Simulation summary

tetragonal Sc3PtAg2 (No. 123)
functional: DFT (r2SCAN)
real part ε_1 of the complex permittivity for 633 nm light: -3.8
imaginary permittivity ε″ at 633 nm: 6.6